Computed values

When a sheet of Ta2WMoO11 in R3m (1 layer) is calculated with HISS (remark: doubtful), the electron affinity χ is 5.7 eV.
When a sheet of HfSeH2 in R-3m (3 layers) is calculated with rVV10, the electron affinity χ is 4.8 eV.